## TiMo2B6 (R-3m, #166)
SevenNet-l3i5 (machine-learned potential) results
ΔE_f: -0.6 eV per atom

## Pb2Cd2S3Se (P3m1, #156)
HSE06@PBE results
calculated lowest direct bandgap: 2.092 eV

## RbSrBr2I (P4/mmm, #123)
MS2 results
electron effective mass m*: 0.41 m0

## AuIn (Cmmm, #65)
PBE results
D(E) averaged from about 0.2 eV below to about 0.2 eV above E_F: 0.405 states/eV per atom
average Fermi velocity: 9.160 10⁵ m/s

## HfZrNbN3 (P3m1)
PET-OMAD-S (machine-learned potential) results
ΔE_f: -1.7 eV per atom

## Cr3MnAs4 (P2/m, #10)
MACE-MPA-0 (machine-learned potential) results
shear modulus (VRH average): 52.32 GPa
Hill-averaged Young's modulus: 128.4 GPa

## Ti2SiGe (P2/m, #10), ε_biax = +3% in the (001) plane, all other strains zero
PET-OMAD-S (machine-learned potential) results
remark: without LO-TO splitting
highest Γ-point phonon frequency: 320 cm⁻¹

## Fe3Co4 (R-3m, #166), uniaxial strain ∥ [11-20]: +1.6%
SevenNet-0 (machine-learned potential) results
E_strain: 1.326 meV per atom
uniaxial stress (+ tensile, − compressive): 2.399 GPa

## CuAu2AgSn4 (P2/m)
SevenNet-l3i5 (machine-learned potential) results
ΔE_f: -0.1 eV per atom

## Ge3Hf3N8 (P-6, #174), +1% isotropic strain within the (0001) plane
PBEsol results
unit cell dimension a: 8.600 Å
c lattice constant: 3.233 Å
ρ: 6.939 g cm⁻³
average nearest-neighbor distance: 1.912 Å
d_min(Hf–first shell): 2.010 Å
maximum distance from Hf to its first-shell neighbors: 2.085 Å

## LiNiO6I (P312, #149)
SevenNet-l3i5 (machine-learned potential) results
average volume per atom: 12 Å³ per atom

## platinum disulfide (P-3m1, #164)
PBE+D3(BJ) results
lowest q = 0 optical phonon frequency ν_opt (minus sign if imaginary): 291.7 cm⁻¹

## Sn3SiO8 (C2/m, #12), -0.5% isotropic strain within the (001) plane
r2SCAN results
average volume per atom: 11 Å³ per atom

## HfBrCl (P4/nmm, #129)
PBEsol results
remark: doubtful: it includes the strain energy of another functional's geometry
ΔE_f: -0.8 eV per atom

## K2Hg3Pb2S8 (C2, #5)
PBE0@PBE results
calculated lowest direct bandgap: 2.771 eV

## RbBaCrO3 (Cmce)
PBE+U results
ΔE_f: -2.3 eV per atom

## B2NAs (P-4m2)
WC results
ΔE_f: 0.0 eV per atom

## TiTaNb2Co8 (R3m, #160), -1.5% isotropic strain within the (0001) plane
r2SCAN results
average volume per atom: 12 Å³ per atom

## TaNb4N5 (Amm2, #38), +2.25% isotropic strain within the (001) plane
r2SCAN results
D(E) averaged from about 0.2 eV below to about 0.2 eV above E_F: 0.053 states/eV per atom
mean in-plane stress σ_∥ (positive = tensile): 15.87 GPa

## ScPb2NbO6 (P4/mmm)
PBEsol results
unit cell dimension a: 4.040 Å
c lattice constant: 8.130 Å
ρ: 8.111 g cm⁻³
average nearest-neighbor distance: 2.136 Å

## Sn2CdHgTe4 (Cm, #8)
HSE06 results
calculated lowest direct bandgap: 0.947 eV

## BiTaC2 (P3m1, #156)
PBE results
ΔE_f: 0.7 eV per atom

## sodium iodide (P63/mmc, #194)
PET-OMAD-S (machine-learned potential) results
remark: doubtful: it includes the strain energy of another functional's geometry
relative energy (rocksalt phase = 0): 42.14 meV per atom

## Mo6CaS8 (R-3, #148)
MS2 results
remark: doubtful: it includes the strain energy of another functional's geometry
ΔE_f: -0.9 eV per atom